Simulation summary

When bcc SF6 (Im-3m) (at 2 GPa) is calculated with PBEsol+D3(BJ), the lowest optical phonon at the zone centre (negative if imaginary) is -74.70 cm⁻¹.
When Y3LiAl2 (P4/mmm) (on the lattice of Sc3LiAl2) is calculated with PET-MAD-S 1.6 (machine-learned potential), the lowest optical phonon at the zone centre (negative if imaginary) is 95.83 cm⁻¹.
When InGaO$_{3}$ (R3c) is calculated with r2SCAN, the lowest optical phonon at the zone centre (negative if imaginary) is 139.1 cm⁻¹, the mean lattice thermal conductivity at 300 K is 10.75 W/(m K), the lattice thermal conductivity across the c axis at 300 K is 10.58 W/(m K), the lattice thermal conductivity along the c axis at 300 K is 11.09 W/(m K) and the mean lattice thermal conductivity at 300 K with a single isotope of each element is 10.78 W/(m K).
When Mn$_{6}$N (P$\bar{3}$1m) (+0.8% biaxial strain in the (0001) plane) is calculated with SevenNet-l3i5 (machine-learned potential), the lowest optical phonon at the zone centre (negative if imaginary) is 84.27 cm⁻¹.